Compound  Symmetry  Case  Functional  Result
titanium vanadium carbide (Ti5VC3)  Cmmm, No. 65  neutral vanadium monovacancy, 36-atom cell  LDA  electronic density of states near the Fermi level (within about 0.4 eV) 0.769 states/eV per atom
Co-Pt-Ni compound Co4PtNi15  P4/mmm, No. 123  Ga at the Co position (site 1 of 2), 25% Ga  rVV10  electronic density of states near the Fermi level (within about 0.4 eV) 1.333 states/eV per atom; spin polarization P close to the Fermi level -57.25 %; total spin magnetic moment of the cell 13.27 μB; highest spin magnetic moment among all atomic sites 1.685 μB
Sr-Pd-Ga compound SrPd2Ga  R-3m, No. 166  -  r²SCAN  electronic density of states near the Fermi level (within about 0.4 eV) 0.389 states/eV per atom
Hf-Zr-Al compound Hf12ZrAl3  P4/mmm, No. 123  neutral Hf-on-Al antisite defect (site 2 of 2), 32-atom cell  r²SCAN  electronic density of states near the Fermi level (within about 0.4 eV) 0.995 states/eV per atom
Hf-Fe-In compound Hf6FeIn2  P-62m, No. 189  -  LDA  electronic density of states near the Fermi level (within about 0.4 eV) 1.058 states/eV per atom
Zr3Ti4As4  Immm  -  BEEF-vdW  electronic density of states near the Fermi level (within about 0.4 eV) 0.691 states/eV per atom
Y-Au-Zn compound Y3AuZn2  P-3m1, No. 164  Ni at the Au position, 1 in 6  r²SCAN  electronic density of states near the Fermi level (within about 0.4 eV) 0.654 states/eV per atom
Mg-Mn-Au compound MgMnAu14  P4/mmm, No. 123  -  r²SCAN  electronic density of states near the Fermi level (within about 0.4 eV) 0.302 states/eV per atom; spin polarization P close to the Fermi level -8.09 %; highest spin magnetic moment among all atomic sites 4.483 μB